Relaxed structures from a DFT study of Mg on Ga's site at the P core of the Lomer edge dislocation in GaP (F-43m)

They can include metastable forms and reference structures, such as a clean host or a free molecule. Learned potentials proposed many of the starting structures, and made any amorphous part.

The defect in the dipole's cell (Ga279MgP280, charge -1), relaxed in r2SCAN:
560
Lattice="19.1433 -19.3605 -1.9294 19.1434 19.3605 1.9258 0 0 15.4207" pbc="T T T"
Ga 19.166 -17.301 -0.003
P 17.367 -15.867 -0.001
P 21.185 -15.92 -0.002
Ga 19.658 -11.771 -0.002
Ga 23.494 -11.806 -0.003
Ga 15.908 -11.667 0.001
Ga 12.167 -11.501 0.007
P 25.493 -10.459 -0.003
P 21.596 -10.388 -0.003
P 10.207 -10.266 -0.002
P 17.824 -10.335 -0.003
P 14.091 -10.24 -0.019
Ga 8.294 -6.419 0.001
Ga 12.12 -6.419 0.001
Ga 15.874 -6.308 -0.001
Ga 19.593 -6.221 -0.002
Ga 23.451 -6.21 -0.002
Ga 27.38 -6.128 -0.003
Ga 31.322 -6.129 -0.003
P 10.207 -5.162 -0.001
P 6.459 -5.025 -0.001
P 13.955 -5.025 -0.001
P 17.659 -4.838 -0.002
P 21.47 -4.828 -0.002
P 25.356 -4.774 -0.001
P 33.345 -4.774 -0.002
P 29.351 -4.661 -0.002
Ga 8.996 -1.19 -0.001
Ga 11.417 -1.191 -0.001
Ga 5.323 -0.792 0
Ga 15.091 -0.791 -0.002
Ga 1.465 -0.714 0
Ga 18.949 -0.714 -0.002
Ga 22.837 -0.67 -0.003
Ga 35.864 -0.669 -0.004
Ga 26.789 -0.588 -0.011
Ga 31.912 -0.588 -0.011
P 18.785 -18.647 1.926
Ga 21.407 -14.553 1.925
Ga 17.607 -14.507 1.926
P 23.414 -13.202 1.925
P 19.562 -13.138 1.926
P 15.874 -12.995 1.926
Ga 10.207 -8.979 1.926
Ga 14.071 -8.972 1.926
Ga 17.824 -8.996 1.926
Ga 21.599 -8.999 1.925
Ga 25.485 -9.027 1.925
P 8.273 -7.71 1.927
P 12.141 -7.71 1.926
P 15.949 -7.623 1.926
P 19.692 -7.59 1.926
P 23.532 -7.614 1.925
P 27.418 -7.566 1.925
Ga 10.207 -3.883 1.927
Ga 6.576 -3.717 1.927
Ga 13.838 -3.717 1.926
Ga 17.467 -3.481 1.926
Ga 21.289 -3.452 1.925
Ga 25.228 -3.371 1.926
Ga 33.473 -3.371 1.926
Ga 29.35 -3.222 1.925
P 8.451 -2.429 1.927
P 11.963 -2.429 1.926
P 4.918 -2.129 1.927
P 15.496 -2.128 1.926
P 19.287 -2.064 1.926
P 23.147 -2.034 1.926
P 35.554 -2.034 1.924
P 27.155 -1.928 1.928
P 31.546 -1.928 1.927
Ga 7.858 1.83 1.927
Ga 12.556 1.83 1.926
Ga 3.884 2.012 1.927
Ga 16.53 2.012 1.925
Ga 20.392 2.06 1.925
Ga 24.183 2.124 1.924
Ga 34.518 2.124 1.923
Ga 27.712 2.582 1.899
Ga 30.99 2.582 1.899
P 10.207 2.982 1.926
P 5.99 3.329 1.927
P 14.424 3.328 1.926
P 18.372 3.44 1.926
P 22.191 3.493 1.926
P 25.759 3.773 1.929
P 32.942 3.774 1.928
P 29.351 4.105 1.852
Ga 8.269 7.413 1.927
Ga 12.146 7.413 1.926
Ga 16.063 7.554 1.926
Ga 19.9 7.59 1.926
Ga 23.65 7.693 1.928
Ga 27.391 7.858 1.935
P 10.207 8.879 1.927
P 14.064 8.901 1.926
P 17.962 8.971 1.926
P 21.733 9.026 1.924
P 25.466 9.12 1.908
Ga 19.964 13.139 1.926
Ga 23.684 13.052 1.926
Ga 16.107 13.15 1.927
P 18.087 14.532 1.926
P 21.898 14.522 1.926
Ga 12.168 -11.5 3.845
Ga 19.166 -17.301 3.854
P 17.367 -15.867 3.852
P 21.185 -15.92 3.852
Ga 19.658 -11.77 3.853
Ga 23.494 -11.806 3.853
Ga 15.908 -11.667 3.851
P 25.493 -10.459 3.853
P 21.596 -10.388 3.853
P 10.207 -10.266 3.854
P 17.825 -10.334 3.855
P 14.092 -10.239 3.871
Ga 8.294 -6.419 3.853
Ga 12.12 -6.419 3.852
Ga 15.874 -6.308 3.853
Ga 19.594 -6.221 3.853
Ga 23.452 -6.209 3.853
Ga 27.38 -6.127 3.852
Ga 31.321 -6.127 3.852
P 10.207 -5.162 3.854
P 6.459 -5.025 3.854
P 13.955 -5.025 3.854
P 17.66 -4.838 3.853
P 21.471 -4.828 3.853
P 25.356 -4.773 3.852
P 33.345 -4.773 3.852
P 29.351 -4.658 3.852
Ga 8.996 -1.19 3.854
Ga 11.418 -1.191 3.853
Ga 5.323 -0.792 3.854
Ga 15.091 -0.791 3.853
Ga 1.465 -0.713 3.855
Ga 18.949 -0.713 3.853
Ga 22.838 -0.667 3.853
Ga 35.864 -0.667 3.851
Ga 26.798 -0.558 3.853
Ga 31.904 -0.557 3.852
P 7.425 0.514 3.854
P 12.988 0.514 3.853
P 3.519 0.665 3.855
P 16.895 0.665 3.853
P 20.772 0.713 3.853
P 24.66 0.787 3.853
P 34.042 0.787 3.851
P 28.231 1.317 3.852
P 30.471 1.317 3.853
Ga 10.207 4.448 3.854
Ga 6.155 4.712 3.854
Ga 14.259 4.712 3.854
Ga 18.151 4.807 3.853
Ga 21.951 4.853 3.853
Ga 25.634 5.112 3.853
Ga 33.068 5.112 3.852
Mg 29.351 5.401 3.855
P 8.249 5.967 3.854
P 12.165 5.967 3.854
P 16.143 6.158 3.854
P 19.995 6.222 3.853
P 23.684 6.365 3.853
P 27.321 6.623 3.854
P 31.381 6.624 3.852
Ga 10.207 10.325 3.854
Ga 14.073 10.334 3.854
Ga 17.959 10.361 3.854
Ga 21.733 10.364 3.853
Ga 25.486 10.388 3.853
P 16.026 11.746 3.854
P 23.608 11.738 3.853
P 12.14 11.794 3.854
P 19.865 11.77 3.853
Ga 18.269 15.909 3.854
Ga 22.09 15.879 3.853
P 20.27 17.296 3.853
P 18.784 -18.648 5.781
Ga 21.393 -14.553 5.78
Ga 17.577 -14.506 5.779
P 23.405 -13.203 5.78
P 19.542 -13.14 5.78
P 15.833 -12.993 5.78
Ga 10.207 -8.97 5.772
Ga 14.079 -8.953 5.79
Ga 17.825 -8.995 5.782
Ga 21.599 -8.999 5.781
Ga 25.485 -9.027 5.78
P 8.272 -7.703 5.784
P 12.141 -7.703 5.783
P 15.957 -7.612 5.787
P 19.693 -7.589 5.782
P 23.532 -7.614 5.78
P 27.418 -7.566 5.78
Ga 10.207 -3.882 5.78
Ga 6.576 -3.716 5.781
Ga 13.838 -3.716 5.781
Ga 17.467 -3.481 5.78
Ga 21.289 -3.451 5.78
Ga 25.228 -3.371 5.778
Ga 33.473 -3.371 5.778
Ga 29.351 -3.223 5.78
P 8.451 -2.428 5.782
P 11.963 -2.428 5.781
P 4.917 -2.128 5.782
P 15.496 -2.128 5.781
P 19.287 -2.064 5.781
P 23.147 -2.033 5.78
P 35.554 -2.033 5.779
P 27.155 -1.928 5.777
P 31.546 -1.928 5.777
Ga 7.858 1.83 5.782
Ga 12.556 1.83 5.781
Ga 3.884 2.012 5.783
Ga 16.53 2.012 5.781
Ga 20.392 2.06 5.781
Ga 24.184 2.123 5.782
Ga 34.519 2.124 5.78
Ga 27.712 2.583 5.804
Ga 30.992 2.58 5.807
P 10.207 2.982 5.782
P 5.99 3.329 5.782
P 14.424 3.329 5.781
P 18.373 3.44 5.78
P 22.192 3.493 5.78
P 25.759 3.774 5.777
P 32.943 3.774 5.777
Ga 8.269 7.413 5.782
Ga 12.146 7.413 5.782
Ga 16.063 7.554 5.782
Ga 19.9 7.59 5.781
Ga 23.649 7.694 5.778
Ga 27.389 7.861 5.771
P 10.207 8.879 5.782
P 14.064 8.902 5.782
P 17.961 8.972 5.782
P 21.733 9.026 5.782
P 25.465 9.121 5.798
Ga 19.963 13.139 5.781
Ga 23.683 13.052 5.78
Ga 16.106 13.151 5.782
P 18.087 14.533 5.781
P 21.897 14.523 5.781
P 29.352 4.104 5.855
Ga 19.162 -17.3 7.708
P 17.36 -15.868 7.707
P 21.181 -15.921 7.708
Ga 19.653 -11.773 7.708
Ga 23.491 -11.807 7.708
Ga 15.904 -11.67 7.707
Ga 12.147 -11.505 7.704
P 25.491 -10.46 7.707
P 21.592 -10.39 7.707
P 10.207 -10.251 7.708
P 14.078 -10.254 7.711
P 17.819 -10.336 7.709
Ga 8.295 -6.414 7.709
Ga 12.118 -6.413 7.708
Ga 15.876 -6.301 7.712
Ga 19.594 -6.22 7.709
Ga 23.451 -6.21 7.707
Ga 27.38 -6.128 7.707
Ga 31.322 -6.129 7.707
P 10.207 -5.157 7.71
P 6.459 -5.021 7.71
P 13.955 -5.021 7.71
P 17.662 -4.833 7.71
P 21.471 -4.827 7.708
P 25.356 -4.774 7.706
P 33.345 -4.774 7.706
P 29.351 -4.661 7.706
Ga 8.996 -1.189 7.709
Ga 11.418 -1.189 7.708
Ga 5.322 -0.791 7.71
Ga 15.091 -0.791 7.708
Ga 1.464 -0.713 7.71
Ga 18.95 -0.713 7.708
Ga 22.837 -0.669 7.708
Ga 35.864 -0.669 7.707
Ga 26.789 -0.588 7.715
Ga 31.912 -0.589 7.715
P 7.425 0.514 7.709
P 12.989 0.515 7.709
P 3.518 0.665 7.71
P 16.896 0.665 7.708
P 20.773 0.713 7.708
P 24.662 0.781 7.709
P 34.04 0.781 7.707
P 28.231 1.271 7.721
P 30.47 1.269 7.722
Ga 10.207 4.448 7.709
Ga 6.15 4.713 7.71
Ga 14.265 4.712 7.709
Ga 18.164 4.807 7.708
Ga 21.981 4.854 7.707
Ga 25.667 5.095 7.703
Ga 33.034 5.096 7.702
Ga 29.35 5.356 7.737
P 8.247 5.967 7.709
P 12.167 5.967 7.709
P 16.152 6.157 7.709
P 20.016 6.22 7.708
P 23.725 6.367 7.707
P 27.421 6.578 7.707
P 31.28 6.577 7.706
Ga 10.207 10.325 7.709
Ga 14.073 10.334 7.709
Ga 17.959 10.361 7.709
Ga 21.732 10.366 7.709
Ga 25.478 10.407 7.717
P 16.026 11.746 7.709
P 23.6 11.748 7.714
P 12.14 11.794 7.709
P 19.864 11.771 7.71
Ga 18.269 15.909 7.709
Ga 22.09 15.879 7.708
P 20.27 17.297 7.708
P 18.783 -18.647 9.637
Ga 21.391 -14.554 9.636
Ga 17.575 -14.508 9.636
P 23.404 -13.203 9.635
P 19.539 -13.14 9.636
P 15.831 -12.994 9.636
Ga 10.207 -8.965 9.637
Ga 14.069 -8.964 9.636
Ga 17.822 -8.996 9.636
Ga 21.596 -9 9.635
Ga 25.484 -9.028 9.635
P 8.273 -7.701 9.637
P 12.141 -7.701 9.636
P 15.949 -7.62 9.636
P 19.69 -7.59 9.636
P 23.53 -7.616 9.634
P 27.417 -7.568 9.634
Ga 10.207 -3.878 9.637
Ga 6.577 -3.714 9.637
Ga 13.837 -3.714 9.637
Ga 17.469 -3.477 9.636
Ga 21.288 -3.452 9.636
Ga 25.224 -3.38 9.637
Ga 33.478 -3.381 9.637
Ga 29.351 -3.232 9.637
P 8.45 -2.425 9.637
P 11.963 -2.425 9.637
P 4.917 -2.127 9.638
P 15.496 -2.126 9.636
P 19.289 -2.061 9.636
P 23.147 -2.035 9.636
P 35.554 -2.035 9.635
P 27.151 -1.943 9.64
P 31.55 -1.944 9.64
Ga 7.857 1.831 9.637
Ga 12.557 1.831 9.637
Ga 3.881 2.012 9.638
Ga 16.533 2.012 9.636
Ga 20.396 2.06 9.636
Ga 24.184 2.118 9.635
Ga 34.518 2.118 9.633
Ga 27.704 2.568 9.635
Ga 30.998 2.567 9.635
P 10.207 2.982 9.637
P 5.987 3.329 9.637
P 14.427 3.329 9.637
P 18.377 3.44 9.636
P 22.198 3.492 9.635
P 25.763 3.771 9.634
P 32.938 3.771 9.633
Ga 8.268 7.413 9.637
Ga 12.147 7.413 9.637
Ga 16.067 7.553 9.636
Ga 19.905 7.587 9.636
Ga 23.653 7.69 9.634
Ga 27.411 7.855 9.631
P 10.207 8.878 9.637
P 14.066 8.9 9.636
P 17.966 8.97 9.636
P 21.739 9.024 9.636
P 25.479 9.106 9.637
Ga 19.963 13.14 9.637
Ga 23.681 13.059 9.639
Ga 16.107 13.15 9.636
P 18.086 14.533 9.637
P 21.895 14.527 9.638
P 29.351 4.116 9.657
Ga 19.162 -17.3 11.564
P 17.36 -15.868 11.565
P 21.181 -15.921 11.564
Ga 19.653 -11.772 11.564
Ga 23.491 -11.807 11.563
Ga 15.904 -11.67 11.566
Ga 12.147 -11.505 11.569
P 25.491 -10.46 11.563
P 21.592 -10.39 11.563
P 10.207 -10.251 11.565
P 14.079 -10.254 11.562
P 17.819 -10.336 11.564
Ga 8.295 -6.414 11.566
Ga 12.118 -6.413 11.565
Ga 15.876 -6.302 11.56
Ga 19.593 -6.221 11.563
Ga 23.449 -6.214 11.562
Ga 27.379 -6.132 11.562
Ga 31.323 -6.132 11.562
P 10.207 -5.157 11.564
P 6.459 -5.022 11.564
P 13.955 -5.021 11.564
P 17.661 -4.834 11.561
P 21.47 -4.829 11.563
P 25.353 -4.781 11.562
P 33.349 -4.781 11.562
P 29.351 -4.667 11.562
Ga 8.996 -1.189 11.566
Ga 11.418 -1.189 11.565
Ga 5.322 -0.79 11.566
Ga 15.091 -0.79 11.565
Ga 1.464 -0.712 11.566
Ga 18.95 -0.712 11.564
Ga 22.836 -0.67 11.563
Ga 35.865 -0.67 11.562
Ga 26.787 -0.582 11.563
Ga 31.914 -0.582 11.562
P 7.424 0.515 11.565
P 12.989 0.515 11.564
P 3.517 0.666 11.566
P 16.897 0.666 11.564
P 20.774 0.714 11.564
P 24.661 0.782 11.564
P 34.04 0.783 11.562
P 28.231 1.285 11.562
P 30.471 1.286 11.563
Ga 10.207 4.448 11.564
Ga 6.149 4.713 11.565
Ga 14.266 4.712 11.564
Ga 18.166 4.807 11.564
Ga 21.983 4.852 11.564
Ga 25.667 5.091 11.563
Ga 33.034 5.091 11.562
Ga 29.351 5.369 11.563
P 8.246 5.967 11.565
P 12.168 5.967 11.564
P 16.154 6.157 11.564
P 20.019 6.22 11.564
P 23.727 6.366 11.563
P 27.419 6.578 11.563
P 31.283 6.579 11.562
Ga 10.207 10.323 11.564
Ga 14.074 10.332 11.564
Ga 17.961 10.36 11.564
Ga 21.736 10.364 11.563
Ga 25.489 10.396 11.563
P 16.028 11.744 11.563
P 23.609 11.74 11.563
P 12.141 11.792 11.563
P 19.867 11.77 11.563
Ga 18.269 15.908 11.564
Ga 22.089 15.884 11.564
P 20.269 17.299 11.564
P 18.785 -18.648 13.491
Ga 21.393 -14.553 13.491
Ga 17.577 -14.506 13.493
P 23.405 -13.203 13.491
P 19.542 -13.139 13.491
P 15.833 -12.993 13.493
Ga 10.207 -8.97 13.501
Ga 14.079 -8.953 13.483
Ga 17.825 -8.995 13.491
Ga 21.598 -8.999 13.491
Ga 25.484 -9.028 13.49
P 8.273 -7.703 13.491
P 12.141 -7.703 13.49
P 15.957 -7.613 13.486
P 19.692 -7.59 13.49
P 23.531 -7.616 13.491
P 27.417 -7.568 13.491
Ga 10.207 -3.882 13.494
Ga 6.576 -3.717 13.493
Ga 13.838 -3.716 13.493
Ga 17.467 -3.481 13.491
Ga 21.288 -3.453 13.49
Ga 25.223 -3.38 13.488
Ga 33.478 -3.381 13.488
Ga 29.351 -3.232 13.488
P 8.45 -2.428 13.493
P 11.963 -2.428 13.492
P 4.917 -2.128 13.493
P 15.496 -2.128 13.492
P 19.287 -2.064 13.491
P 23.146 -2.036 13.49
P 35.554 -2.036 13.489
P 27.151 -1.944 13.485
P 31.55 -1.944 13.485
Ga 7.857 1.831 13.493
Ga 12.557 1.831 13.492
Ga 3.881 2.012 13.493
Ga 16.533 2.012 13.492
Ga 20.396 2.06 13.492
Ga 24.184 2.118 13.493
Ga 34.518 2.118 13.491
Ga 27.705 2.567 13.491
Ga 30.998 2.568 13.49
P 10.207 2.983 13.492
P 5.987 3.329 13.493
P 14.427 3.329 13.492
P 18.377 3.44 13.492
P 22.198 3.492 13.492
P 25.764 3.771 13.493
P 32.939 3.771 13.492
P 29.351 4.116 13.469
Ga 8.268 7.413 13.492
Ga 12.147 7.413 13.492
Ga 16.067 7.553 13.492
Ga 19.905 7.588 13.492
Ga 23.654 7.69 13.492
Ga 27.411 7.854 13.495
P 10.207 8.879 13.492
P 14.066 8.9 13.492
P 17.966 8.97 13.491
P 21.739 9.024 13.491
P 25.479 9.106 13.489
Ga 16.11 13.146 13.492
Ga 19.964 13.139 13.491
Ga 23.681 13.058 13.487
P 18.087 14.532 13.491
P 21.896 14.526 13.489
P 7.425 0.514 15.42
P 12.988 0.514 15.419
P 3.518 0.665 15.421
P 16.895 0.665 15.419
P 20.773 0.712 15.418
P 24.662 0.78 15.418
P 34.04 0.781 15.417
P 28.232 1.269 15.404
P 30.47 1.27 15.404
Ga 10.207 4.448 15.42
Ga 6.15 4.713 15.42
Ga 14.265 4.713 15.419
Ga 18.165 4.807 15.42
Ga 21.981 4.854 15.421
Ga 25.669 5.095 15.424
Ga 33.034 5.096 15.423
Ga 29.351 5.354 15.39
P 8.247 5.967 15.42
P 12.167 5.967 15.42
P 16.152 6.157 15.419
P 20.016 6.221 15.419
P 23.725 6.367 15.42
P 27.422 6.577 15.419
P 31.28 6.578 15.418
Ga 10.207 10.324 15.42
Ga 14.073 10.333 15.419
Ga 17.959 10.36 15.419
Ga 21.733 10.365 15.418
Ga 25.479 10.407 15.41
P 16.027 11.744 15.42
P 23.601 11.748 15.412
P 12.14 11.792 15.42
P 19.865 11.77 15.418
Ga 18.27 15.907 15.419
Ga 22.09 15.879 15.419
P 20.271 17.296 15.419
